adsorbate-free MgO(100), one impact of a neutral 35 eV Ar atom, incident along the normal, on a line that passes 1.09 Å from O at the top and 1.11 Å from Mg at the top, slab at 0 K, depths below the host's highest atom, negative above it; r2SCAN molecular dynamics (remark: the total energy wasn't well conserved; one trajectory, not a mean); gain in potential energy (at 239.3 fs) 11.80 eV
the gas-phase dissociation Zr(NMe2)(OH)2⁻ → Zr(NMe2)(OH)⁻ + OH; ωB97M-V//ωB97X-D3(BJ) (remark: not checked against measurements; more diffuse functions might bind the anion more); dissociation energy at 0 K 5.39 eV
N adatom layer on NiSi(111) terminated by both Ni and Si atoms, cell cross-section 1.16 nm^2; rev-vdW-DF2 (remark: the surface itself rearranges); work function (5.2 per nm²) 5.05 eV; mean Bader charge per adsorbate (5.2 per nm²) -2.10 e; work function (10.4 per nm²) 5.10 eV; mean Bader charge per adsorbate (10.4 per nm²) -2.05 e; work function (15.5 per nm²) 5.24 eV; mean Bader charge per adsorbate (15.5 per nm²) -2.00 e
a-SiO2 with a surface OH coverage of 4.1 per nm², reaction [C5H8O2]H* + RuO4 → [C5H8O2]ORuO2(OH)* at a full inhibitor layer of pivalic acid (bound by tBuCOOH + OH* → C5H9O2* + H2O; 2.8 per nm²), less one molecule per cell,, lateral cell area 1.45 nm², under 10 Pa of gas; transition-state theory on HSE06-D3(BJ)//r2SCAN+rVV10 (remark: not checked against measurements; its electronic state is in doubt; one patch of a glass that a learned potential made; the slab has a lower form; with estimated vibrations); Arrhenius activation energy of the reaction from the adsorbed state (250 °C) 1.26 eV; log10 of the rate constant of the reaction from the adsorbed state in s⁻¹ (250 °C) 0.0; log10 of the reverse rate constant in s⁻¹ (250 °C) -13.7; log10 of the reaction probability per collision (250 °C) -10.8
[MoOF4(H2O)] dissolved in water, six-coordinate, distorted octahedral, singlet spin state; ωB97M-V/SMD//B3LYP-D4 with no outer waters; HOMO energy -12.691 eV; LUMO energy (may be a diffuse state) -2.172 eV; continuum solvation energy -49.1 kJ/mol; dipole moment 4.85 D
an extra Rh atom in amorphous Ta40W35Si25, relaxed from the largest voids, mean over sites; r2SCAN (remark: a learned potential made the glass); Bader charge of Rh (at rest) -1.44 e; Bader volume of Rh (at rest) 18.0 Å³; magnetic moment of Rh (at rest) 0.0 μB; distance from Rh to its nearest atom (at rest) 2.34 Å
one Li atom on free-standing monolayer 1T-PtS2 with two S vacancies, one in each face and as close as they can be, where it lands, in a periodic sheet of 46 atoms; r2SCAN+rVV10; highest filled level relative to the vacuum (on the atom's side) -5.19 eV; lowest empty level relative to the vacuum (on the atom's side) -4.62 eV
S substituting for Al at the Σ5 (310)[001] symmetric tilt grain boundary in L12 Al3Sc, solute coverage of 0.95 nm⁻²; PBEsol + Landauer transport (remark: the same calculation in r2SCAN missed its lab check on pure metals' clean boundaries; may not be converged); specific resistance added to the clean boundary's 0.31 fΩ m²; specific resistance 2.07 fΩ m²; mean electron reflection probability 54.6 %; Landauer conductance per area 0.2640 ×10¹⁵ S/m²
TiCr2 (space group Fd-3m), monocrystalline, zero surface specularity, mean over crystallographic orientations; PBEsol + a Boltzmann size-effect model (remark: not checked against measurements; its bulk resistivity comes from a calculation that missed its lab check); square-wire resistivity at 295 K (5 nm wide) 38.8 μΩ cm; square-wire resistivity at 295 K (10 nm wide) 26.6 μΩ cm; square-wire resistivity at 295 K (20 nm wide) 20.4 μΩ cm; square-wire resistivity at 295 K (50 nm wide) 16.8 μΩ cm
gas-phase dissociative ionization e⁻ + SiEt(OMe)3 → SiEt(OMe)2⁺ + OCH3 + 2 e⁻; ωB97M-V//ωB97X-D3(BJ) (remark: not checked against measurements); thermochemical threshold energy at 0 K 11.00 eV
HfZrO4 (HZO) (space group Pc), Au substitutional on Hf, -1 charge state, polar o-phase, Hf and Zr ordered on alternate (001) planes; r2SCAN (remark: such values missed their lab check); initial-state O 1s binding-energy shift from the perfect crystal (one atom 2.0 Å from the defect's centre, the lower in value of 2 sorts there) 0.55 eV; initial-state O 1s binding-energy shift from the perfect crystal (one atom 2.0 Å from the defect's centre, the higher in value of 2 sorts there) 0.75 eV; initial-state O 1s binding-energy shift from the perfect crystal (one atom 2.1 Å from the defect's centre, the lower in value of 2 sorts there) 0.39 eV; initial-state O 1s binding-energy shift from the perfect crystal (one atom 2.1 Å from the defect's centre, the higher in value of 2 sorts there) 0.62 eV; initial-state O 1s binding-energy shift from the perfect crystal (one atom 2.6 Å from the defect's centre) -0.44 eV; initial-state O 1s binding-energy shift from the perfect crystal (one atom 2.7 Å from the defect's centre) -0.73 eV
InMe3 adsorbed on fluorinated bixbyite Y2O3(111), with 3.1 bridging F per nm², 0.52 intact molecules per nm²; r2SCAN+rVV10; shortest bond from adsorbate C to surface Y 2.78 Å; shortest bond from adsorbate In to surface O 2.21 Å; largest change in In-C bond length on adsorption 0.092 Å; largest change in C-H bond length on adsorption 0.010 Å
BH2N(C(CH3)(NCH(CH3)2))(CH(CH3)2) adsorbed on Co(0001); rev-vdW-DF2; shortest bond from adsorbate B to surface Co 2.05 Å; shortest bond from adsorbate H to surface Co 1.70 Å; shortest bond from adsorbate N to surface Co 2.04 Å; B-H bond length within the adsorbate 1.30 Å; B-N bond length within the adsorbate 1.50 Å; longest N-C bond length within the adsorbate 1.51 Å
gaseous CF2SO2OH; ωB97M-V//ωB97X-D3(BJ) (remark: not checked against measurements); adiabatic electron affinity 2.60 eV
rutile TiO2, (101) film, in-plane lattice fixed 25% of the way from stress-free to that of RuO2, P21/c structure; r2SCAN+rVV10 (remark: not checked against measurements); mean bond length of Ti 1.952 Å; shortest bond of Ti 1.944 Å; effective coordination number of Ti 6; largest displacement of Ti from its ideal site 0.00 Å; largest displacement of O from its ideal site 0.01 Å
gaseous MoCpF2, name: (cyclopentadienyl)difluoromolybdenum; ωB97M-V//ωB97X-D3(BJ); Mo 4d share of the extra electron's orbital in the relaxed anion 71 %; C 2p share of the extra electron's orbital in the relaxed anion 13 %; Mo 5s share of the extra electron's orbital in the relaxed anion 11 %; root-mean-square radius of the extra electron's orbital in the relaxed anion 1.6 Å
diamond cubic silicon (space group Fd-3m), interstitial C atom, charge-state-specific ground-state geometry; DD-r2SCAN; relaxation volume (charge -1, Fermi level at the valence band top) 6.2 Å³; relaxation volume (charge -1, Fermi level at the conduction band bottom) 8.9 Å³; slope of the formation energy with tensile biaxial strain in the (001) plane (charge -1, Fermi level at the valence band top, minimum over orientations) -148 meV/%; slope of the formation energy with tensile biaxial strain in the (001) plane (charge -1, Fermi level at the valence band top, maximum over orientations) 151 meV/%; slope of the formation energy with tensile strain under uniaxial stress along [110] (charge -1, Fermi level at the valence band top, minimum over orientations) -70 meV/%; slope of the formation energy with tensile strain under uniaxial stress along [110] (charge -1, Fermi level at the valence band top, maximum over orientations) 119 meV/%
β-Si3N4 (space group P63/m), B on Si's site next to P on Si's site, charge 0, C1 symmetry, local vibrational mode: the 3rd highest of 6, mostly of atoms other than the defect's P and B, in a phonon gap; r2SCAN; share of the mode's kinetic energy (on an N 1.67 Å from the defect's P) 0.28; share of the mode's kinetic energy (on an N 1.69 Å from the defect's P) 0.28; share of the mode's kinetic energy (on an N 1.58 Å from the defect's B) 0.03; share of the mode's kinetic energy (on an N 1.64 Å from the defect's P) 0.03; share of the mode's kinetic energy (on the defect's B) 0.02
BH3 adsorbed on F-precovered Ir(111) with 13.6 F atoms per nm², cell cross-section 1.03 nm^2; rev-vdW-DF2 (remark: this method missed its lab check on clean surfaces; it binds differently on the clean surface); change in adsorption energy from the clean surface (positive if weaker) 2.61 eV
a single W adatom on a free monolayer of MoS2, with one top S in 16 missing, unreacted with the surface; rev-vdW-DF2 (remark: the same calculation in r2SCAN+rVV10 missed its lab check); binding energy against the free atom (positive if bound) 5.15 eV
hydrogen interstitial near the heterointerface of an amorphous HfO2 film on amorphous InGaZn4O7, within amorphous HfO2, 5.8 Å off interface 2, attached to 1 O in charge state q = +1, to 2 Hf in charge state q = -1; HSE06 (remark: one site in one model; one charge is only metastable; its depth differs with its charge; this method missed its lab check; includes rebonding); mass-weighted displacement ΔQ between the charge states (+1/-1) 13.1 amu^½ Å
interstitial O atom beneath the Pt(111) surface, 2.1 O nm⁻², minimum-energy site for 2.15 Å ≤ depth ≤ 4.3 Å; BEEF-vdW on rescaled rev-vdW-DF2 geometries (remark: the same calculation in rev-vdW-DF2 missed its lab check on pure metals); absorption energy (O taken from gaseous H2O minus H2, negative if exothermic) 3.75 eV; energy relative to O on the surface 2.49 eV
the gas-phase abstraction WH2Cp2 + NH2 → WHCp2 + NH3; PW6B95-D3(BJ)//ωB97X-D3(BJ) (remark: the same calculation in ωB97M-V missed its lab check on transition metals' reaction enthalpies; strong spin-orbit coupling is left out); reaction enthalpy at 298 K -139.0 kJ/mol
amorphous In-Ga-O with In:Ga = 3:1, In atom (bonded to 6 O at 2.13 to 2.43 Å), quenched structure 3, no defects; LAK on r2SCAN geometries (remark: such values missed their lab check, which had only other elements; a learned potential made the glass); quadrupole coupling C_Q of ¹¹⁵In 114 MHz